{"formula": "InGaZnO₄ in a low-density amorphous state at 4.75 g/cm³", "case": "Zn atom (neighbours O at 1.87, 1.94, 2.00 and 2.11 Å; nearest metal Ga at 2.88 Å), defect-free, quenched sample 3", "xc": "HSE06 ΔSCF on r2SCAN geometries", "remark": "not checked against measurements; a learned potential made the glass", "core-level Zn 2p binding-energy shift (relative to its element's mean in the defect-free film) [eV]": -0.02}